Simulation summary

[MACE-MPA-0 (machine-learned potential)] SnTe3 [P4/nmm, No. 129]: ΔH_f = -0.13 eV atom⁻¹